Simulation summary

compound  theory  ΔE_v (LaCrO3 relative to Si) [eV]  ΔE_c (LaCrO3 relative to Si) [eV]
Pnma LaCrO3(001) on Fd-3m Si(110)  r²SCAN+rVV10 with HSE06 band edges  -2.31  0.983